We ran PET-MAD-S 1.6 (machine-learned potential) on ordered W0.5Mo0.5O3 (P2_1/m, #11) (ordered P21/m structure with 33% unlike-atom pairs) (remark: doubtful: it includes the strain energy of another functional's geometry) and found that its energy relative to the P21/m order with 0% unlike pairs is 0.321 meV/atom.